DFT results

β′-As2Te3 (No. 11), neutral arsenic-site vacancy, 2e site (0.39, 0.25, 0.21), under As-rich conditions by r2SCAN+rVV10 => defect formation energy 0.5 eV
Pb3O4 (P42/mbc), neutral Pb vacancy, site 8h at 0.15 0.16 0, Pb-rich by DFT (r2SCAN) => defect formation energy 5.3 eV
hexagonal GdInO3, neutral oxygen-site vacancy, Wyckoff 4b, x = 1/3, y = 2/3, z = 0.25, under oxygen-rich conditions by DFT (r2SCAN) => defect formation energy 4.0 eV
Li-Er-Hg compound LiEr3Hg2 (No. 65), neutral erbium-site vacancy, under Er-rich conditions, 4j site with fractional coordinates 0, 0.17, 0.5 by DFT (r2SCAN) => defect formation energy 1.7 eV